HSE run on bixbyite In2O3 (space group Ia-3), Mg on In's site, charge +1, spin 1, on the In site with 6 O at a mean 2.19 Å, about C1 symmetry, nucleus: Mg with 6 O at 2.06 to 2.20 Å, part of the defect, 2.2 Å from the atom with the most spin (remark: a lower, rearranged state exists; the isotropic part lacks core polarization) finished: smallest-magnitude principal value of the ²⁵Mg hyperfine tensor = 3.13 MHz, magnesium-25 hyperfine interaction along the principal axis of second-strongest coupling = 3.18 MHz, ²⁵Mg HFC principal component A_ii (largest in magnitude) = 3.44 MHz
r2SCAN+rVV10 run on Zr(NMe2)4 adsorbed on bare amorphous InGaZnO4, coverage 0.86 per nm², intact (remark: partly dissociated, with a bond stretched by over 18%; one small patch, and a learned potential made the glass) finished: shortest adsorbate–surface Zr–O distance = 2.04 Å, shortest adsorbate–surface N–In distance = 2.20 Å, shortest adsorbate–surface N–Zn distance = 2.05 Å, shortest adsorbate–surface N–Ga distance = 2.04 Å, largest change in Zr-N bond length on adsorption = 0.388 Å, largest change in C-N bond length on adsorption = 0.037 Å
ωB97M-V//r2SCAN+rVV10 run on a-HfO2 (6.7 OH/nm²), reaction O-H* + HfCp2Cl2 → O-Hf(C5H5)Cl2* + CpH (HfCp2Cl2 = dichlorobis(cyclopentadienyl)hafnium) at a full inhibitor layer of butanethiol (bound by BuSH + OH* → C4H9S* + H2O; 3.3 per nm²), 1.19 nm² cell (remark: not checked against measurements; a surface atom is drawn up, over an unknown barrier; one patch of a glass that a learned potential made) finished: adsorbed-product state energy with respect to the isolated reactants = 0.41 eV, overall reaction energy, separated reactants to separated products = 0.66 eV
transition-state theory on rev-vdW-DF2 on r2SCAN+rVV10 geometries run on non-crystalline SiCN hydrogenated to 21 at.% H (cell formula Si46N32C26H28), one NH3 molecule (remark: not checked against measurements; the glass is a bond-switching model; for the intact gas, which may also react with the glass; uncertain by an order of magnitude or more; a real film may be far more permeable; in some cells one of the path's saddles is unconfirmed, so the barrier may be too low, or a lower path may be missing, or counted from a lower form of the glass) finished: median log10 gas permeability over 5 cells (mol·m⁻¹·s⁻¹·Pa⁻¹, dilute limit, 200 °C) = -38.8, median log10 gas permeability over 5 cells (mol·m⁻¹·s⁻¹·Pa⁻¹, dilute limit, 400 °C) = -32.0
HSE06 on r2SCAN+rVV10 geometries run on wurtzite Al0.75Sc0.25N with 8.33% La on the cation sublattice, (0001) film at +1% biaxial strain, one quasi-random Al32Sc12La4N48 cell, uniform polarization reversal through the layered hexagonal structure (remark: not checked against measurements) finished: ferroelectric switching energy barrier = 278.1 meV per formula unit
scalar-relativistic CCSD(T) run on He–Ti pair (neutral atoms, isolated), lowest electronic state found, spin-unrestricted (remark: unlike r2SCAN's) finished: net number of unpaired electrons at 1.4 Å = 2, net number of unpaired electrons at 1.5 Å = 2, net number of unpaired electrons at 1.6 Å = 2, net number of unpaired electrons at 1.8 Å = 2, net number of unpaired electrons at 2 Å = 2, net number of unpaired electrons at 2.2 Å = 2
a mean-field microkinetic model on r2SCAN+rVV10//rev-vdW-DF2 (worse than guessing on published processes) run on plasma-free ALD of Ru on Ru(0001) with Ru(CH2=CHCH=CH2)(C6H5C2H5) pulsed first, CH3CH2I second and H2 third, doses: 10 Pa for 2 s then 100 Pa for 10 s then 100 Pa for 10 s, with 5 s purges, PhEt: ethylbenzene (remark: this model missed its lab check; the precursor already loosens a ligand as it lands; the model has no sink for the precursor's carbon, so any that stays limits growth; self-limited growth, with solid C favoured) finished: net areal density of Ru atoms added per cycle at 300 °C = 0.51 atoms/nm²
r²SCAN run on Si4O5N2 on (001)-oriented Si, Si dangling bond (backed by three Si, a model of the Pb1 centre) with added NH2 near the interface, 1.1 Å into the Si from interface 2 (remark: one site in one model; shallow levels aren't counted; a lower structure may be missing) finished: stable defect charge state q from VBM to CBM of Si = 0.00 e
r2SCAN+rVV10 run on a 3-atom Co cluster on monolayer 1T-PtSe2, unreacted with the surface (remark: this method missed its lab check; rests on an intact structure that is metastable against reacting with the surface) finished: energy of the heaped or upright form less the flat-lying form = 0.44 eV
PBE0-D3(BJ)/SMD//B3LYP-D4 with no outer waters and a literature proton hydration energy run on acid dissociation equilibrium CH4O3S ⇌ H⁺ + CH3O3S⁻ in aqueous solution, ligand, in any protonation state: methanesulfonate (remark: the same calculation in ωB97M-V/SMD missed its lab check; the method's mean absolute error on like measurements is 3.8 log units) finished: acid ionization constant (pK_a) at 25 °C = -3.8
r2SCAN+rVV10//rev-vdW-DF2 run on the reaction C2H4* → CH2CH* + H* on Al/Ni-terminated NiAl(110) precovered with 6.4 Al(CH3) per nm², 0.94 nm² cell (remark: the same calculation in rev-vdW-DF2 missed its lab check on clean surfaces' barriers; the layer rearranges into a higher form than its reference, and a lower one may exist; only an estimate, as no saddle converged) finished: E_a from the adsorbed reactant = 1.33 eV, E_a,rev (from separately adsorbed products) = 0.86 eV, saddle-point energy with respect to the gaseous reactant = 1.17 eV
rev-vdW-DF2 run on one Ga-for-Si substitution 1.9 Å deep in TaSi2(10-12) with Si termination (remark: this method missed its lab check on pure metals) finished: formation energy of substitutional Ga at the Si site relative to GaH3(g) − 3/2 H2(g) and Si(s) = -0.75 eV, ΔE_seg (this site minus the equivalent site at 4.2 Å depth) = 0.22 eV
ωB97M-V//ωB97X-D3(BJ) run on gaseous ZnMe(SiCl3), name: methyl(trichlorosilyl)zinc finished: energy of the relaxed cation relative to the cation at the neutral geometry = -0.54 eV
RPA@PBEsol//r2SCAN+rVV10 run on SiMe3(NMe2) adsorbed on Si(100)-(2×1), with one Cl on each dimer atom, coverage 0.85 per nm², intact (remark: not checked against measurements) finished: E_ad (negative values indicate attraction to the surface) = -0.32 eV
RPBE ΔSCF on r2SCAN+rVV10 geometries run on bare Rh(111), Al atom (bonded to 2 Cl and C, and to 3 Rh of the surface) of intact adsorbed AlMeCl2, coverage 1.01 per nm² (remark: not checked against measurements) finished: core-level Al 2p3/2 binding-energy shift (relative to Al bonded to C and 2 Cl in gaseous AlMeCl2, after adding the adsorbate-free surface's work function) = -3.00 eV
harmonic transition-state theory on RPBE//rev-vdW-DF2 run on decomposition of surface-bound CH2CH to surface-bound CH2C and hydrogen adatom on W(110) finished: log10 of the forward rate constant in s⁻¹ at 200 °C = 7.3, log10 of the forward rate constant in s⁻¹ at 300 °C = 8.4, log10 of the forward rate constant in s⁻¹ at 400 °C = 9.2, log10 k_b (s⁻¹ per site, unit coverages) at 300 °C = 5.7
r2SCAN+rVV10 with PBEsol's Born charges and ε∞ run on Ruddlesden-Popper Sr2TiO4, (001) film at -2% biaxial strain, space group I4/mmm, the ideal Ruddlesden-Popper cell's axes a ≤ b, single domain at 0 K and fixed strain (remark: this method missed its lab check) finished: effective dielectric constant perpendicular to the film plane over a ±1 MV/cm field range = 21.8, through-thickness polarization induced by a 1 MV/cm field = 1.85 μC/cm2, energy stored per unit volume at a through-thickness field of 1 MV/cm = 0.92 J/cm³
r2SCAN+rVV10 run on F-covered Al(110) at a coverage of 2.2 F atoms/nm², starting from the clean surface, 0.90 nm² cell (remark: from a provisional projection) finished: mean F-Al ICOHP for added fluorine bonded to 1 Al = -7.08 eV, mean BO(F–Al) by ICOBI, added F bonded to 1 Al = 0.61
r2SCAN+rVV10 run on otherwise clean Si(001)-(2×1) with the first atom dimerised to one Sb atom, reaction Cl* + H* → HCl(g) (recombinative desorption) at neighbouring atoms of two dimers in one row (Si-Cl and Si-H), 2.36 nm² cell finished: zero-point correction to ΔE_rxn, to the separated products = -0.08 eV
r2SCAN+rVV10 run on short-circuited metal-insulator-metal stack (metal: Pt(110), insulator: wurtzite Al0.67Sc0.33N(0001)), 8 cation planes thick, ordered alloy with zigzag chains of the rarer cation, fcc Pt strained to fit the film, abrupt single-domain model, at the interface that the polarization points away from (remark: not checked against measurements; the electrode is strained by up to 6.5%) finished: number of contacts from film Sc to electrode Pt, normalized by interface area = 10.9 per nm², d_min(Sc_film–Pt_electrode) = 2.73 Å, avg. contact length, film Sc to electrode Pt = 3.13 Å
ωB97M-V//ωB97X-D3(BJ) run on gaseous OsCl4, name: osmium tetrachloride (remark: a ground state's spin is unsure) finished: weight of Cl-centered 3p orbitals in the vertical-ionization hole orbital = 52 %, weight of Os-centered 5d orbitals in the vertical-ionization hole orbital = 46 %, RMS radius of the orbital vacated by vertical ionization = 1.9 Å
harmonic transition-state theory on rev-vdW-DF2 run on elementary step AlClF* → AlF* + Cl* at the Al/Rh-terminated (110) surface of RhAl (remark: this method missed its lab check on barriers) finished: log10 of the forward rate constant in s⁻¹ at 200 °C = 10.3, log10 of the forward rate constant in s⁻¹ at 300 °C = 10.7, log10 of the forward rate constant in s⁻¹ at 400 °C = 11.1, log10 k_b (s⁻¹ per site, unit coverages) at 300 °C = 10.8
CCSD(T)//ωB97X-D3(BJ) run on MoO⁺ + Cl + 2e⁻ channel in electron ionization of gaseous MoOCl (remark: not checked against measurements; some of this molecule's thresholds have a large triples correction; a ground state's spin is unsure) finished: minimum energy thermochemically required for the reaction at 0 K = 12.16 eV
r2SCAN+rVV10 run on BPSG (Si28B6P4O75 model, Si:B:P = 14:3:2), one CO molecule, at one cell's lowest site, centred 3.05 Å from the nearest atom of the undisturbed glass, closest contact C to B 2.91 Å (remark: not checked against measurements; the glass is a bond-switching model) finished: insertion energy (from the gas phase, negative when bound) = -0.31 eV, zero-point vibrational energy (ZPVE) correction to the solution energy = 0.03 eV